First-principles data

Task: estimate the r²SCAN result for the (10-10) surface of La2Cu3Ga6 in P-62m (6.6 Å film).
Answer: surface energy 1.2 J/m2

Task: estimate the PET-OMat-S (machine-learned potential) result for a BeHg3S4(100) slab in I-42m (d_slab = 14.0 Å).
Answer: surface energy 0.4 J/m2

Q: What does PET-OMAD-S (machine-learned potential) give for a cubic boron arsenide(110) slab in F-43m (d_slab = 22.0 Å)?
A: The surface energy is 1.6 J/m2.

Task: estimate the r²SCAN result for an ordered In0.8Al0.2N(100) slab in I-4m2 (d_slab = 5.1 Å) (remark: doubtful: the cells may differ in a second way, such as a distortion that only some of them made, so their differences needn't come from the stated change).
Answer: surface energy 1.7 J/m2

Q: What does MACE-MPA-0 (machine-learned potential) give for an In3Ga2P4Sb(010) slab in Cm (d_slab = 4.1 Å)?
A: The surface energy is 0.5 J/m2.

Q: What does TM give for the (110) surface of PdAgZn2 in Fm-3m (4.3 Å film) (remark: doubtful: it includes the strain energy of another functional's geometry)?
A: The surface energy is 1.4 J/m2.

Task: estimate the r2SCAN+SOC result for a Mg4YCu2(10-11) slab in R-3m (d_slab = 4.1 Å) (remark: doubtful: it includes the strain energy of another functional's geometry).
Answer: surface energy 1.1 J/m2

Task: estimate the r2SCAN+SOC result for a CaHgBr2(11-20) slab in R-3m (d_slab = 6.2 Å) (remark: doubtful: it includes the strain energy of another functional's geometry).
Answer: surface energy 0.2 J/m2

Task: estimate the HSE06 result for a trinickel aluminide(100) slab in Pmmn (d_slab = 4.0 Å) (remark: doubtful: it includes the strain energy of another functional's geometry).
Answer: surface energy 2.0 J/m2

Task: estimate the vdW-DF3-opt2 result for the (110) surface of Hf2ZrC3 in I4/mmm (6.9 Å film) (remark: doubtful: it includes the strain energy of another functional's geometry).
Answer: surface energy 2.1 J/m2

Task: estimate the MS1 result for a SrRuGa(101) slab in P4/nmm (d_slab = 15.1 Å) (remark: doubtful: it includes the strain energy of another functional's geometry).
Answer: surface energy 1.1 J/m2

Q: What does PET-OMat-S (machine-learned potential) give for a TiNbGe(101) slab in P4/nmm (d_slab = 9.7 Å)?
A: The surface energy is 2.2 J/m2.

Task: estimate the PBEsol result for a BaAuSn(100) slab in Imm2 (d_slab = 7.4 Å).
Answer: surface energy 0.7 J/m2

Task: estimate the r²SCAN result for a Sc5Sb4S(110) slab in I4/mmm (d_slab = 11.4 Å).
Answer: surface energy 0.5 J/m2

Task: estimate the HSE06 result for an Y2BiTe(11-20) slab in R-3m (d_slab = 8.7 Å) (remark: doubtful: it includes the strain energy of another functional's geometry).
Answer: surface energy 0.9 J/m2

Q: What does PET-MAD-S 1.6 (machine-learned potential) give for a Pb3SnSe4(010) slab in C2/m (d_slab = 4.3 Å)?
A: The surface energy is 0.2 J/m2.